Simulation summary

HISS predicts that a (110)-oriented Zr$_{3}$CAs surface in Cmcm, No. 63 (13.3 Å film) (remark: doubtful: it includes the strain energy of another functional's geometry) has a γ$_{surf}$ of 2.41 J/m^2.